DFT results

triclinic Cu2ZnSiSSe3 (space group P1), neutral Cu-on-Se antisite (Cu_Se) (site 2 of 2), calculated in a cell of 40 atoms | r²SCAN | mean outward shift of the defect site's first shell of neighbours: -0.336 Å | largest shift of a host atom: 1.609 Å
tetragonal ScPt5Pd2 intermetallic (space group I4/mmm), neutral Pt-on-Pd antisite (Pt_Pd), calculated in a cell of 32 atoms | r²SCAN | mean outward shift of the defect site's first shell of neighbours: -0.001 Å | largest shift of a host atom: 0.006 Å
hexagonal Sc3Zr3FeBi2 intermetallic (space group P-62m), neutral Sc-on-Zr antisite (Sc_Zr), calculated in a cell of 27 atoms | r²SCAN | mean outward shift of the defect site's first shell of neighbours: 0.223 Å
Sr2CaPt6PdB2 (space group P-1), neutral Pt-on-B antisite, 36-atom cell | r²SCAN | mean outward shift of the defect site's first shell of neighbours: 0.322 Å | largest shift of a host atom: 0.461 Å
orthorhombic InGa4P4Sb (space group Imm2), neutral Ga-site vacancy (V_Ga) (next to 3 P and 1 Sb), calculated in a cell of 30 atoms | r²SCAN | mean outward shift of the defect site's first shell of neighbours: -0.504 Å | largest shift of a host atom: 2.145 Å
orthorhombic In2Ga3Al2Sb7 (indium gallium aluminum antimonide) (space group Imm2), neutral In-on-Al antisite (In_Al) (site 2 of 2), calculated in a cell of 28 atoms | r²SCAN | mean outward shift of the defect site's first shell of neighbours: 0.116 Å | largest shift of a host atom: 0.122 Å
hexagonal Ta2W2MoN5 (tantalum tungsten molybdenum nitride) (space group P-6m2), neutral Mo-site vacancy (V_Mo), calculated in a cell of 40 atoms | r²SCAN | mean outward shift of the defect site's first shell of neighbours: 0.003 Å | largest shift of a host atom: 0.128 Å
rhombohedral Ti4TaV3C4 (titanium tantalum vanadium carbide) (space group R3m), neutral vanadium-site vacancy (v_V), calculated in a cell of 24 atoms | r²SCAN | mean outward shift of the defect site's first shell of neighbours: 0.043 Å | largest shift of a host atom: 0.102 Å
tetragonal Al8NP7 (space group P-4m2), neutral N-site vacancy (V_N), calculated in a cell of 64 atoms | r²SCAN | mean outward shift of the defect site's first shell of neighbours: 0.178 Å | largest shift of a host atom: 0.192 Å
monoclinic Bi2Sb2STe5 (space group Cm), neutral S-on-Sb antisite (S_Sb) (site 2 of 2), calculated in a cell of 30 atoms | r2SCAN+D3(BJ) | mean outward shift of the defect site's first shell of neighbours: 0.016 Å | largest shift of a host atom: 0.148 Å
tetragonal ScCo2NiC (scandium cobalt nickel carbide) (space group P4/mmm), neutral Co-on-Sc antisite (Co_Sc), calculated in a cell of 30 atoms | GGA-PBEsol | mean outward shift of the defect site's first shell of neighbours: -0.087 Å | largest shift of a host atom: 0.141 Å
Hf4C3Sb (space group P63/mmc), neutral C vacancy (site 1 of 2), 48-atom cell | r²SCAN | mean outward shift of the defect site's first shell of neighbours: 0.115 Å | largest shift of a host atom: 0.115 Å